Calculated properties

With r2SCAN+rVV10, we obtain for palladium(II) bromide (#15) a conduction-band effective mass at 15° from the normal to the (001) plane of 0.38 m_e, an effective mass mn* for electrons 15° away from the a axis of 0.70 m_e and an electron effective mass along b of 3.1 m_e.